Calculated properties

RhCl3 on Al/Rh-terminated RhAl(110) with 11.9 preadsorbed H atoms/nm² (periodic surface cell of 1.01 square nanometres) was studied in rev-vdW-DF2 (remark: it may split as it lands), where its shortest Rh-Al distance (adsorbate Rh, surface Al) equals 2.48 Å, its shortest adsorbate-surface Rh-Rh bond length equals 2.77 Å, its shortest Cl-Al distance (adsorbate Cl, surface Al) equals 2.36 Å and its longest intra-adsorbate Rh-Cl bond length equals 2.60 Å.